With LC-ωPBE-D3(BJ)/SMD//B3LYP-D4, we obtain for the aqueous cleavage of the Zr-N bond of Zr(OH)3-NH2 (a cluster model of the oxidised surface of a nitride of Zr) by acid hydrolysis with H3O⁺ (3 further explicit waters, etchant at 1 mol/L, hydrolysis) (remark: this method missed its lab check; the metal has fewer neighbors than in many solids, so may react far more easily than its film; the metal may hold too few waters; ωB97M-V's barriers on metals are below measured ones) an activation free energy at 25 °C (largest rise from the reactants or any earlier minimum) of 54.5 kJ mol⁻¹ and a common logarithm of the transition-state theory (TST) rate per bond per second in 1 molar etchant at 25 °C of 3.2.

With ωB97M-V/C-PCM//B3LYP-D4, we obtain for the aqueous cleavage of the Si-O bond of SiF2-O in the ring SiF2O(SiH2O)3 (a cluster model of SiO2) by acid hydrolysis with H3O⁺ (explicit solvation by 3 further H2O, 1 mol dm⁻³ etchant, by an associative mechanism) (remark: this method missed its lab check; probably too high, as the hydronium must stay beside the bond) an activation free energy at 25 °C (largest rise from the reactants or any earlier minimum) of 105.5 kJ mol⁻¹ and a common logarithm of the transition-state theory (TST) rate per bond per second in 1 molar etchant at 25 °C of -5.7.

With PBE0-D3(BJ)/SMD//B3LYP-D4, we obtain for Ge-O bond breaking by HF₂⁻(aq) in GeO₂ modeled as a GeCl₂(OH)-OGeH₃ cluster (3 additional H2O treated explicitly, etchant at 1 mol dm⁻³, associative route as a second alternative to the lowest found) (remark: this method missed its lab check) an activation free energy at 25 °C (largest rise from the reactants or any earlier minimum) of 40.3 kJ mol⁻¹.

Calculations on F⁻-induced Si–C bond scission in SiF₃–CH₃ (low-k SiCOH cluster model) in aqueous solution (explicit solvation by 3 further H2O, 1 mol dm⁻³ etchant, by an associative mechanism) with ωB97M-V/SMD//B3LYP-D4 (remark: this method missed its lab check) yield a maximum Gibbs energy rise from the reactants or any on- or off-path minimum to a later transition state at 25 °C of 126.2 kJ mol⁻¹, a common logarithm of the transition-state theory (TST) rate per bond per second in 1 molar etchant at 25 °C of -9.3 and a per-bond log_10(k_TST/L mol⁻¹ s⁻¹) at 25 °C in the dilute limit of -8.7.

With r2SCAN-D4/SMD//B3LYP-D4, we obtain for the HF pathway for Si–O cleavage of the SiO_xN_y model cluster Si(OSiH₃)₂(NH₂)-OSiH₃ in water (extra explicit waters: 3, etchant: 1 M, mechanism: associative, path: alternative to the lowest found) (remark: this method missed its lab check; the vibrations don't confirm a saddle) an activation free energy at 25 °C (largest rise from the reactants or any earlier minimum) of 33.2 kJ mol⁻¹.

With LC-ωPBE-D3(BJ)/SMD//B3LYP-D4, we obtain for Si-O bond breaking by H₂PO₄⁻(aq) in SiO₂ modeled as a Si(OSiH₃)(OH)₂-OSiH₃ cluster (explicit solvation by 3 further H2O, 1 mol dm⁻³ etchant, by an associative mechanism) (remark: this method missed its lab check) an activation free energy at 25 °C (largest rise from the reactants or any earlier minimum) of 53.9 kJ mol⁻¹ and a common logarithm of the transition-state theory (TST) rate per bond per second in 1 molar etchant at 25 °C of 3.4.

With ωB97M-V/SMD//B3LYP-D4, we obtain for the breaking of the silicon-silicon bond in Si(SiH₃)₂(OH)-SiH₃ (a molecular model of silicon) by liquid water (neat H₂O, associative path, 6 added explicit H₂O) (remark: this method missed its lab check) an activation free energy at 25 °C (largest rise from the reactants or any earlier minimum) of 95.4 kJ mol⁻¹ and a log10(k_Eyring/s⁻¹) per bond at 25 °C in pure water of -3.9.

With DLPNO-CCSD(T)/CBS//B3LYP-D4 plus ωB97M-V/SMD solvation, we obtain for the aqueous cleavage of the Si-N bond of Si(NH2)3-N(SiH3)2 (a cluster model of silicon nitride) by HF (3 further explicit waters, etchant at 1 mol/L, an alternative to the lowest path found, associative path) (remark: this method missed its lab check; ωB97M-V's Si-N barriers are far below those from measured etch rates) an activation free energy at 25 °C (largest rise from the reactants or any earlier minimum) of 77.7 kJ mol⁻¹.

With DLPNO-CCSD(T)/CBS//B3LYP-D4 plus ωB97M-V/SMD solvation, we obtain for the aqueous cleavage of the Si-O bond of Si(OH)3-OCH3 (a cluster model of deposited SiO2) by HF (explicit solvation by 3 further H2O, 1 mol dm⁻³ etchant, by an associative mechanism) (remark: this method missed its lab check) an activation free energy at 25 °C (largest rise from the reactants or any earlier minimum) of 72.1 kJ mol⁻¹ and a common logarithm of the transition-state theory (TST) rate per bond per second in 1 molar etchant at 25 °C of 0.2.

Calculations on the wet chemical oxidation of the Si-Ge bond in SiGe (cluster model Si(GeH₃)₃-GeH₃) by aqueous H₂O₂ (3 additional explicit water molecules, 1 M etchant, stepwise oxidation) with LC-ωPBE-D3(BJ)/SMD//B3LYP-D4 (remark: this method missed its lab check; ωB97M-V's barriers for Ge and SiGe are far above those from measured etch rates) yield an activation free energy at 25 °C (largest rise from the reactants or any earlier minimum) of 156.5 kJ mol⁻¹ and a common logarithm of the transition-state theory (TST) rate per bond per second in 1 molar etchant at 25 °C of -14.6.

With DLPNO-CCSD(T)/CBS//B3LYP-D4 plus ωB97M-V/SMD solvation, we obtain for the aqueous cleavage of the Si-F bond of Si(OH)2F-F by OH⁻ (3 further explicit waters, etchant at 1 mol/L, an alternative to the lowest path found, associative path) (remark: this method missed its lab check) an activation free energy at 25 °C (largest rise from the reactants or any earlier minimum) of 62.6 kJ mol⁻¹.

Calculations on aqueous germanium–germanium bond oxidation in the GeF₃–GeH₃ cluster model of Ge with peracetic acid as the oxidant (explicit solvation by 3 extra H2O, etchant conc. 1 M, nonconcerted oxidation, alternate mechanism to the lowest found) with LC-ωPBE-D3(BJ)/SMD//B3LYP-D4 (remark: this method missed its lab check; ωB97M-V's barriers for Ge and SiGe are far above those from measured etch rates) yield an activation free energy at 25 °C (largest rise from the reactants or any earlier minimum) of 114.0 kJ mol⁻¹.

Calculations on the aqueous cleavage of the Si-O bond of Si(OH)3-OB(OH)3⁻ (a cluster model of borosilicate glass) by F⁻ (extra explicit waters: 3, etchant: 1 M, mechanism: associative, path: alternative to the lowest found) with ωB97M-V/SMD//B3LYP-D4 (remark: this method missed its lab check; continuum solvation is poor at so high a charge) yield an activation free energy at 25 °C (largest rise from the reactants or any earlier minimum) of 84.5 kJ mol⁻¹.

Calculations on the aqueous oxidation of the Si-H bond of SiH(SiH3)2-H (a cluster model of silicon) by H2O2 with HCl (one-step oxidation mechanism, with 3 additional explicit waters, etchant as a preformed complex at 1 M) with ωB97M-V/SMD//B3LYP-D4 (remark: this method missed its lab check; probably too high, as this functional overestimates saddles with a long O-O bond) yield an activation free energy at 25 °C (largest rise from the reactants or any earlier minimum) of 140.3 kJ mol⁻¹ and a log10(k_Eyring/s⁻¹) per bond at 25 °C with 1 mol/L pre-associated etchant of -11.8.

Calculations on the aqueous cleavage of the Si-O bond of Si(CH2NH2)(OH)2-OSiH3 (a cluster model of a low-k film or a silane's monolayer) by HF2⁻ (explicit solvation by 3 further H2O, 1 mol dm⁻³ etchant, by an associative mechanism) with ωB97M-V/SMD//B3LYP-D4 (remark: this method missed its lab check) yield an activation free energy at 25 °C (largest rise from the reactants or any earlier minimum) of 48.9 kJ mol⁻¹ and a common logarithm of the transition-state theory (TST) rate per bond per second in 1 molar etchant at 25 °C of 4.2.

With ωB97M-V/SMD//B3LYP-D4, we obtain for Si–Ge bond oxidation by peracetic acid (PAA) in water for the Si(OSiH₃)(GeH₃)₂-GeH₃ cluster model of SiGe beneath its native oxide (explicit solvation by 3 extra H2O, etchant conc. 1 M, nonconcerted oxidation, alternate mechanism to the lowest found) (remark: this method missed its lab check; ωB97M-V's barriers for Ge and SiGe are far above those from measured etch rates) an activation free energy at 25 °C (largest rise from the reactants or any earlier minimum) of 99.6 kJ mol⁻¹.

With r2SCAN-D4/SMD//B3LYP-D4, we obtain for the aqueous cleavage of the Sn-O bond of Sn(CH3)(OH)2-OSn(OH)2CH3 (a cluster model of a tin-oxo resist) by two HF (3 additional explicit water molecules, 1 M pre-associated etchant, alternative to the lowest pathway found, incoming group binds to the metal first) (remark: this method missed its lab check; rough, as a constrained structure stands in for a saddle; the metal has fewer neighbors than in many solids, so may react far more easily than its film; the metal may hold too few waters; ωB97M-V's barriers on metals are below measured ones; forms with a further bridge, which can be much lower, were left out) an activation free energy at 25 °C (largest rise from the reactants or any earlier minimum) of 42.3 kJ mol⁻¹.

With PBE0-D3(BJ)/SMD//B3LYP-D4, we obtain for the aqueous cleavage of the Si-Si bond of SiH2(OH)-SiH2BH3⁻ (a cluster model of boron-doped silicon) by F⁻ (3 further explicit waters, etchant at 1 mol/L, associative path) (remark: this method missed its lab check; continuum solvation is poor at so high a charge) an activation free energy at 25 °C (largest rise from the reactants or any earlier minimum) of 127.7 kJ mol⁻¹ and a common logarithm of the transition-state theory (TST) rate per bond per second in 1 molar etchant at 25 °C of -9.6.

With PBE0-D3(BJ)/SMD//B3LYP-D4, we obtain for the breaking of the Zr-O bond in a cluster model of ZrO₂, Zr(OH)₂F-OZr(OH)₃, on reaction with HF in the aqueous phase (pathway other than the lowest located, new ligand first coordinates at the metal center, 3 additional waters treated explicitly, 1 molar etchant) (remark: this method missed its lab check; the metal has fewer neighbors than in many solids, so may react far more easily than its film; the metal may hold too few waters; ωB97M-V's barriers on metals are below measured ones; forms with a further bridge, which can be much lower, were left out) an activation free energy at 25 °C (largest rise from the reactants or any earlier minimum) of 45.7 kJ mol⁻¹.

With DLPNO-CCSD(T)/CBS//B3LYP-D4 plus ωB97M-V/SMD solvation, we obtain for the oxidation of the Si-Si bond in the silicon cluster model SiH₂(OH)-SiF₃ by H₂O₂ in aqueous solution (3 additional explicit water molecules, 1 M etchant, stepwise oxidation) (remark: this method missed its lab check) an activation free energy at 25 °C (largest rise from the reactants or any earlier minimum) of 54.4 kJ mol⁻¹ and a common logarithm of the transition-state theory (TST) rate per bond per second in 1 molar etchant at 25 °C of 3.3.

Calculations on aqueous-phase In–O bond scission by HF₂⁻ in the indium silicate model cluster [In(OH)₃-OSi(OH)₃]⁻ (3 additional explicit waters, etchant concentration 1 mol/L, via initial coordination of the entering group to the metal) with ωB97M-V/C-PCM//B3LYP-D4 (remark: this method missed its lab check; continuum solvation is poor at so high a charge; the metal has fewer neighbors than in many solids, so may react far more easily than its film; the metal may hold too few waters; ωB97M-V's barriers on metals are below measured ones; forms with a further bridge, which can be much lower, were left out) yield an activation free energy at 25 °C (largest rise from the reactants or any earlier minimum) of 23.2 kJ mol⁻¹ and a common logarithm of the transition-state theory (TST) rate per bond per second in 1 molar etchant at 25 °C of 8.7.

With ωB97M-V/C-PCM//B3LYP-D4, we obtain for the Si etch reaction in which HF₂⁻(aq) accompanied by NH₄⁺(aq) cleaves the Si-Si bond of the model cluster SiH(SiH₃)₂-SiH₃ (3 extra explicit H2O, [preassociated etchant] = 1 M, associative mechanism) (remark: this method missed its lab check) an activation free energy at 25 °C (largest rise from the reactants or any earlier minimum) of 131.5 kJ mol⁻¹ and a log10(k_Eyring/s⁻¹) per bond at 25 °C with 1 mol/L pre-associated etchant of -10.3.

With PBE0-D3(BJ)/SMD//B3LYP-D4, we obtain for the aqueous cleavage of the Si-Ge bond of SiH(GeH3)(OH)-GeH3 (a cluster model of SiGe) by HF2⁻ (3 further explicit waters, etchant at 1 mol/L, an alternative to the lowest path found, associative path) (remark: this method missed its lab check; ωB97M-V's barriers for Ge and SiGe are far above those from measured etch rates) an activation free energy at 25 °C (largest rise from the reactants or any earlier minimum) of 68.2 kJ mol⁻¹.

With r2SCAN-D4/SMD//B3LYP-D4, we obtain for the aqueous cleavage of the Si-N bond of Si(OH)3-N(SiH3)2 (a cluster model of silicon nitride) by water (helped by H3PO4) (3 further explicit waters, etchant at 1 mol/L, associative path) (remark: this method missed its lab check; ωB97M-V's Si-N barriers are far below those from measured etch rates) an activation free energy at 25 °C (largest rise from the reactants or any earlier minimum) of 73.1 kJ mol⁻¹ and a common logarithm of the transition-state theory (TST) rate per bond per second in 1 molar etchant at 25 °C of 0.0.